Simulation summary

TlTaSe₃ (thallium tantalum selenide) (Pnma) / HISS / theoretical lowest direct band-gap energy E_dir 1.154 eV
Ti₃In intermetallic (Pm-3m), point defect In_Ti[0], 32-atom cell / HSE06 / electronic density of states near the Fermi level (within about 0.4 eV) 0.854 states/eV per atom
NpPd₂Si₂ (neptunium palladium silicide) (I4/mmm), (100)-oriented surface, 4.0 Å film / MACE-MPA-0 (machine-learned potential) (remark: not the ground state) / γ_surf 1.42 J/m²
Y₆La₂Ge₃Se₅ (R-3m) / PBEsol / formation energy per atom -1.56 eV/atom
Nb₂Ti₂CN₃ (P4/mmm), (110)-oriented surface, 4.3 Å film / HSE06 / theoretical bandgap energy 0.00 eV
TiV₂ intermetallic (P6₃/mmc), (10-10)-oriented surface, 8.7 Å film / r2SCAN / electronic density of states near the Fermi level (within about 0.2 eV) 1.409 states/eV per atom
PdRh₃Ni intermetallic (Cm) / SevenNet-l3i5 (machine-learned potential) / Hill shear modulus 78.16 GPa / Hill Young's modulus E_H 211.4 GPa / highest Γ-point phonon frequency of the simulation cell 203.6 cm-1 / mixing energy relative to Rh₄Ni and Pd₄Ni in the I4/m structure 28.54 meV atom⁻¹ / Poisson's ratio (Hill) 0.353 / longitudinal acoustic velocity (polycrystalline average) 5.523 km/s
V₅Al₄ intermetallic (I4/mmm), (110)-oriented surface, 6.1 Å film / r2SCAN / γ_surf 1.84 J/m²
Mn₂Fe₄Ni intermetallic (R-3m), (0001)-oriented surface, 13.9 Å film / PBEsol / mean NN distance 2.381 angstrom / extent of the slab's atomic coordinates along the surface normal 12.00 angstrom / shortest nearest-neighbor distance 2.352 angstrom
CaLa₂As₂ (calcium lanthanum arsenide) (P4/mbm), (100)-oriented surface, 4.0 Å film / r2SCAN+D3(BJ) / electronic density of states near the Fermi level (within about 0.2 eV) 1.305 states/eV per atom
Rh₂In₂Sn intermetallic (P-3m1) / r2SCAN / V/N 19.1 Å3/atom
LaRbSiC₄N₈ (I-4), point defect V_N[0] (2-fold site), 30-atom cell / LDA / total spin moment m_s of the cell 1 μ_B / maximum spin magnetic moment on a single atom 0.578 μ_B